Within PBE, a (11-20)-oriented surface of hexagonal NaHg2 (space group #191) (film 10.3 angstroms in thickness) is found to have an E_vac − E_F of 3.6 eV. Within optB86b-vdW, a (001)-cut slab of MoSi2 (molybdenum disilicide) (thickness ~8 Å, Ge replacing the outermost Si atoms) is found to have an E_vac − E_F of 4.6 eV. A sheet of TaSnS2Se2 (space group Pm) (1 layer) was studied in r²SCAN+SOC (remark: doubtful), where its E_vac − E_F equals 5.4 eV. A (10-10)-cut slab of TiMoN2 (thickness ~7 Å, As replacing the outermost N atoms) was studied in r2SCAN, where its E_vac − E_F equals 4.9 eV. Within PBE, a (100)-cut slab of TaZrN (film thickness ~8 Å) is found to have an E_vac − E_F of 3.8 eV. A (110)-oriented surface of tetragonal IrCo2Ga3 (space group #123) (film 4.1 angstroms in thickness) was studied in PBEsol, where its E_vac − E_F equals 4.9 eV. A (10-10)-oriented surface of rhombohedral SrCu4As2 (space group #166) (film 3.6 angstroms in thickness) was studied in r2SCAN, where its E_vac − E_F equals 3.8 eV. Within PBEsol, a (010)-oriented surface of orthorhombic ZrTiNbN3 (space group #44) (film 4.4 angstroms in thickness) is found to have an E_vac − E_F of 2.8 eV.